1. amorphous InGaZnO4 cooled from the melt at 3 K/ps, O atom (neighbours Ga at 1.86 Å (which has 4 O), Zn at 1.98 Å (5 O), Ga at 2.09 Å (6 O), In at 2.39 Å (3 O); 3.49 Å from the defect) at an O vacancy (charge 0; the missing O was bonded to 1 In, 1 Ga and 2 Zn; nearest metals In at 1.5 Å, Ga at 1.8 Å, Zn at 2.2 Å, Zn at 2.7 Å and Ga at 3.5 Å): LAK ΔSCF on r²SCAN geometries (remark: not checked against measurements; a learned potential made the glass; includes a lasting rearrangement of the glass) oxygen 1s core-level binding energy minus its mean value in the film without defects 0.13 eV
2. pristine rhodium (111) substrate, O atom (bonded to C, and to Rh of the surface) of intact adsorbed CF3COOH, adsorption density 1.01 nm⁻²: r²SCAN ΔSCF on r²SCAN+rVV10 geometries (remark: not checked against measurements) ΔEB(O 1s) relative to C-bonded O in CF3COOH gas with the surface's pre-adsorption work function added -4.12 eV, initial-state term of ΔEB(O 1s) relative to O attached to C in CF3COOH gas, after adding the work function Φ of the adsorbate-free surface 0.05 eV, final-state contribution to the O 1s core-level shift relative to O bonded to C in gas-phase CF3COOH, with the work function of the adsorbate-free surface added -4.17 eV
3. amorphous In-Ga-Zn oxide (In:Ga:Zn = 1:2:1), O atom (neighbours Ga at 1.81 Å (which has 4 O), Ga at 1.89 Å (5 O), Zn at 2.07 Å (5 O), Zn at 2.43 Å (5 O); 2.55 Å from the defect) at an O vacancy holding one H (charge -1; as H on metal; the missing O was bonded to 1 In, 2 Ga and 1 Zn; nearest metals Ga at 1.6 Å, In at 1.8 Å, Ga at 2.1 Å, Zn at 2.6 Å and Zn at 3.6 Å): r²SCAN ΔSCF (remark: not checked against measurements; a learned potential made the glass; metals trap two of the electrons, and in HSE06 such forms are almost never as stable as charge +1; without the cell's charged background, about 0.2 eV higher per unit of positive charge) oxygen 1s core-level binding energy minus its mean value in the film without defects -0.71 eV
4. Hf0.5Zr0.5O2 (orthorhombic, (100) orientation) on SiO2 (amorphous), O atom (bonded to 1 Si at 1.61 Å and 1 Hf at 2.10 Å with an angle of 128°; 4.9 Å from the defect's centre; 0.7 Å into the amorphous SiO2 from the interface) at an O vacancy (charge 0; 0.4 Å into the orthorhombic Hf0.5Zr0.5O2 from the interface) in a stack: HSE06 ΔSCF (remark: atoms' shifts narrowly missed their lab check; one small model of the interface; the alloy is an ordered stand-in; includes this model's interface dipole) core-level O 1s binding-energy shift (relative to the mean line inside the orthorhombic Hf0.5Zr0.5O2 without the defect) -0.28 eV
5. a-InGaZnO (In:Ga:Zn = 2:1:1), O atom (neighbours Ga at 1.91 Å (which has 5 O), In at 2.06 Å (5 O), In at 2.09 Å (5 O)), quenched structure 1, no defects: LAK ΔSCF on r²SCAN geometries (remark: not checked against measurements; a learned potential made the glass) oxygen 1s core-level binding energy minus its mean value in the film without defects 0.06 eV
6. La-doped HfO2/SiO2/Si(001), O atom (bonded to 2 Si at 1.63 to 1.67 Å with an angle of 135°; 3.5 Å from the defect's centre; 0.9 Å into the amorphous SiO2 from the Si/SiO2 interface at the channel's lower face) at a Si dangling bond (backed by three Si) (charge 0; spin moment 1 μB; 0.7 Å into the Si from the Si/SiO2 interface at the channel's lower face) in a stack: HSE06 ΔSCF (remark: atoms' shifts narrowly missed their lab check; one small model of the interface; the mean of any spin-split line) O 1s binding energy shift with respect to the average peak position within the amorphous SiO2 on top of the channel without the defect -0.88 eV
7. SiO2(101) (α-cristobalite, single SiOH: 4.9 nm⁻²), O atom (in a molecule with no bond to the surface; bonded to 2 H; accepting 2 H bonds from O, donating an H bond to O) of intact adsorbed H2O, adsorption density 0.61 nm⁻²: PBEsol ΔSCF on r²SCAN+rVV10 geometries (remark: not checked against measurements) EB(O 1s) − EB(O 1s of O bonded to 2 H in gas-phase H2O) -0.14 eV
8. clean α-Al2O3(0001) slab, O atom (bonded to N, and to Al of the surface) of intact adsorbed N2O, adsorption density 0.73 nm⁻²: r²SCAN ΔSCF on r²SCAN+rVV10 geometries (remark: not checked against measurements; less sure, as electrons probably drifted into a level that the hole pulls down) O 1s core-electron binding energy shift (ΔCEBE) relative to O bound to N in an isolated N2O molecule -0.02 eV, final-state component ΔE_final of the O 1s shift from O bonded to N in N2O gas -1.57 eV
9. bare Cu(111), O atom (bonded to H and C) of intact adsorbed acetic acid, coverage 1.14 per nm²: PBEsol ΔSCF on r²SCAN+rVV10 geometries (remark: not checked against measurements) O 1s core-electron binding energy shift (ΔCEBE) from the O with bonded neighbours H and C in AcOH vapour, once the pre-adsorption work function is added to the surface value -1.79 eV
10. anatase O2Ti, oxygen vacancy, charge +2, atom: O with 3 Ti at 1.83 to 2.05 Å, 2.4 Å from the defect: r²SCAN ΔSCF (remark: such values missed their lab check) O 1s BE shift vs. pristine crystal 0.75 eV, initial-state O 1s binding-energy shift with respect to the pristine crystal 0.61 eV, final-state contribution to the O 1s core-level shift relative to the perfect crystal 0.14 eV
11. wurtzite OZn, vacancy–hydrogen defect pair (V(Zn)–H(i)), charge -1, atom: O with 1 H at 0.98 Å and 3 Zn at 2.03 to 2.04 Å, 1.0 Å from the defect: PBEsol ΔSCF on r²SCAN geometries (remark: such values missed their lab check) O 1s BE shift vs. pristine crystal 1.25 eV
12. m-HfO2, arsenic atom occupying a hafnium lattice site, charge -1, atom: O with 1 As at 1.87 Å and 2 Hf at 2.11 to 2.12 Å, 1.9 Å from the defect: r²SCAN ΔSCF (remark: such values missed their lab check) oxygen 1s core-electron binding energy minus its value at the same site in the defect-free lattice 0.41 eV, O 1s core-level binding energy shift relative to the average over O sites in the perfect crystal 0.16 eV, initial-state contribution to the O 1s core-level shift relative to the same site in the perfect crystal 0.51 eV, core-hole screening component of the oxygen 1s XPS chemical shift vs. the same crystallographic site in the defect-free crystal -0.10 eV
13. a-InGaZnO (In:Ga:Zn = 5:1:3), O atom (neighbours Ga at 1.83 Å (which has 4 O), Zn at 1.96 Å (4 O), Zn at 2.05 Å (4 O), In at 2.48 Å (6 O); 2.5 Å from the defect) at interstitial H (charge -1; as H on metal; nearest metals In at 1.8 Å, Zn at 1.9 Å, In at 2.3 Å, Ga at 2.5 Å and Zn at 3.4 Å): r²SCAN ΔSCF (remark: not checked against measurements; a learned potential made the glass; usually not the lowest form at this charge; without the cell's charged background, about 0.2 eV higher per unit of positive charge) oxygen 1s core-level binding energy minus its mean value in the film without defects -0.11 eV
14. amorphous In-Ga oxide (In:Ga = 3:1), O atom (neighbours In at 2.13 Å (which has 7 O), In at 2.14 Å (5 O), In at 2.16 Å (6 O), In at 2.32 Å (6 O)), defect-free, quenched sample 1: LAK ΔSCF on r²SCAN geometries (remark: not checked against measurements; a learned potential made the glass) oxygen 1s core-level binding energy minus its mean value in the film without defects -0.27 eV
15. amorphous Ga-Zn oxide (Ga:Zn = 1:1), O atom (neighbours Ga at 1.83 Å (which has 4 O), Ga at 1.85 Å (4 O), Zn at 1.99 Å (4 O); 2.5 Å from the defect) at interstitial H (charge -1; as H on metal; nearest metals Zn at 1.6 Å, Zn at 1.9 Å, Ga at 2.2 Å, Ga at 3.0 Å and Ga at 3.1 Å): HSE06 ΔSCF on r²SCAN geometries (remark: not checked against measurements; a learned potential made the glass; usually not the lowest form at this charge; without the cell's charged background, about 0.2 eV higher per unit of positive charge) oxygen 1s core-level binding energy minus its mean value in the film without defects -0.04 eV
16. amorphous Al2O3 on amorphous InGaZn4O7, O atom (bonded to 1 H at 0.97 Å and 3 Al at 1.91 to 1.98 Å; bonded to the added H; 1.8 Å into the amorphous Al2O3 from the interface) at interstitial H (charge +1; 1.1 Å into the amorphous Al2O3 from the interface) in a stack: HSE06 ΔSCF (remark: atoms' shifts narrowly missed their lab check; one small model of the interface) O 1s CLS vs. the same atom with the defect absent 3.23 eV
17. HfO2-covered Si(001), O atom (bonded to 3 Hf at 2.01 to 2.13 Å; 0.1 Å from the defect's centre; 4.3 Å into the amorphous HfO2 from the interface) at an O vacancy (charge +2; 4.2 Å into the amorphous HfO2 from the interface) in a stack: PBEsol ΔSCF on HSE06 geometries (remark: atoms' shifts narrowly missed their lab check; one small model of the interface; includes a wider rearrangement of the stack; atoms move off their sites; the defect has rebonded away from its first site; not converged with the cell's size) O 1s CLS vs. the same atom with the defect absent 0.30 eV, O 1s initial-state shift referenced to the same atom without the defect 0.38 eV, final-state relaxation contribution to the O 1s BE shift vs. the same atom with no defect -0.08 eV